Calculated properties

Task: estimate the r²SCAN+rVV10 result for CoSn17Se35Br (Cm).
Answer: theoretical VBM–CBM gap 0.79 eV

Task: estimate the r2SCAN result for tetragonal Ir₅InGa₄ (P4/mmm).
Answer: magnetic moment 0.00 μB/atom